TASK on r2SCAN+rVV10 geometries run on 2H-MoS2 (P63/mmc) with Te on 2.08% of the S sites (7.7×10²⁰ cm⁻³), bulk layered crystal, periodic array of neutral dopants, at the undoped r2SCAN+rVV10 lattice, no spin-orbit coupling (remark: the same calculation in HSE06 missed its lab check; other states lie between the host-like edges; the band edge that is followed isn't the host's outermost in this method) finished: calculated ΔE_g on doping (host-like band edges) = -0.042 eV
LAK on r2SCAN geometries run on amorphous multicomponent oxide with In, Ga and Zn cations in a mole ratio of 5:1:3, In atom (with a share of the trapped electrons; neighbours O at 2.12, 2.15, 2.17 and 2.21 Å; nearest metal In at 2.91 Å; 3.73 Å from the defect) at an O vacancy holding one H (charge -1; as H on metal; the missing O was bonded to 2 In and 2 Zn; nearest metals Zn at 1.7 Å, Zn at 2.0 Å, In at 2.3 Å, In at 2.4 Å and Ga at 3.5 Å) (remark: such values missed their lab check, which had only other elements; a learned potential made the glass; it may ionize in a larger cell; metals trap two of the electrons, and in HSE06 such forms are almost never as stable as charge +1) finished: ¹¹⁵In nuclear quadrupole coupling constant (C_Q) = -97 MHz, quadrupole asymmetry parameter η = 0.45
r2SCAN run on amorphous oxide of In and Ga in the atomic ratio 3:1, In atom (bonded to 6 O at 2.08 to 2.52 Å), pristine structure from quench run 7 (remark: such values missed their lab check, which had only other elements; a learned potential made the glass) finished: ¹¹⁵In nuclear quadrupole coupling constant (C_Q) = -144 MHz, quadrupole asymmetry parameter η = 0.23
r2SCAN run on diamond-cubic germanium [#227], defect pair of a Sn substitutional and a N substitutional, at the measured lattice, charge -1, Cs symmetry, local vibrational mode: the highest of 2 (remark: the structure may be metastable in r2SCAN) finished: Δω_harm (¹⁴N → ¹⁵N at the defect N) = -19.4 cm^-1